Mg₂CdZnS₄ in I-42m, no. 121, Hg-for-Cd substitution, sublattice concentration 1/5 by r2SCAN+D3(BJ)-ATM => substitution energy E_sub 1.17 eV
Ag₅Al₇ in Pm, no. 6, neutral C at an interstitial site, supercell of 24 atoms, under aluminum-rich conditions by r2SCAN+D3(BJ) => formation energy E_f 1.24 eV
Ni2V2O7 in C2/m by LDA => calculated maximum bandgap in the neighbourhood of the Fermi energy 0.320 eV, calculated electronic gap between occupied and empty levels 0.320 eV
Te₄O₆Cl₃F in P1, no. 1 by HSE06+D3 => volume per atom 20.1 Å³/atom
CaScAuTe₃ in P2₁/m, no. 11, Mn-for-Sc substitution, sublattice concentration 1/4 by PBEsol (remark: doubtful: the moment doesn't fit the electron count, so bands are partly filled on this k-mesh) => net magnetic moment of the simulation cell (spin only) 4.356 μ_B, maximum spin magnetic moment on a single atom 4.033 μ_B
Ag₂HgGeS₃Se(010) slab in Cm, no. 8, 11.9 Å thick film by r2SCAN+SOC (remark: doubtful: it includes the strain energy of another functional's geometry) => surface energy per unit area 0.34 J/m²
TaPd(100) slab in P4/nmm, no. 129, 9.8 Å thick film by MS1 => near-Fermi-level density of states (DOS, window half-width ≈ 0.2 eV) 0.939 states/eV per atom
MoW2O8 in Amm2, V substituting for W (7-fold site), 1 in 6 by BLYP => near-Fermi-level density of states (DOS, window half-width ≈ 0.4 eV) 0.258 states/eV per atom
MgPb₂I₆ in C2/m, no. 12, sheet, 3L by HSE06+D3 => calculated band gap Eg 3.22 eV
Ga₇Al₃ in P-1, no. 2 by LDA => near-Fermi-level density of states (DOS, window half-width ≈ 0.4 eV) 0.392 states/eV per atom
cubic gallium mononitride, Ir-for-Ga substitution, sublattice concentration 1/16 by r2SCAN+rVV10 => net magnetic moment of the simulation cell (spin only) 2 μ_B, maximum spin magnetic moment on a single atom 0.894 μ_B
W₆Mo in C2/m, no. 12 by PBEsol => formation energy 0.00 eV per atom
Sc₃CuAl₂ in P4/mmm, no. 123 by r2SCAN => lattice parameter a 3.213 Å, c-axis length 10.80 Å, crystal density 3.758 g/cc, average nearest-neighbor distance 2.872 Å, average distance d_avg from Cu to the 8 nearest atoms 2.791 Å
Sc₂IrO₆ in P4₂/mnm, no. 136, neutral F at an interstitial site, 36-atom supercell by r2SCAN+rVV10 => near-Fermi-level density of states (DOS, window half-width ≈ 0.4 eV) 0.557 states/eV per atom
TlMnAlF6 in P312, neutral He interstitial, 27-atom cell by vdW-DF2 => net magnetic moment of the simulation cell (spin only) 15 μ_B, maximum spin magnetic moment on a single atom 4.547 μ_B
Mn2IrAl in F-43m, (110) surface, 8.3 Å film by SCAN+rVV10 => WF 4.69 eV